DFT results

Formula & Space group & Case & Functional & Result \\
\hline
Th2(CN2)N2 & P-3m1 & - & r²SCAN & density 7.70 g/cm³; cohesive energy 6.99 eV/atom \\
BaHg$_2$Tl$_6$ & P$\bar{3}$1m & ISPIN = 1 & r2SCAN+rVV10 & density 11.11 g/cm³; cohesive energy 2.15 eV/atom; states at Fermi level 0.488 per eV per atom \\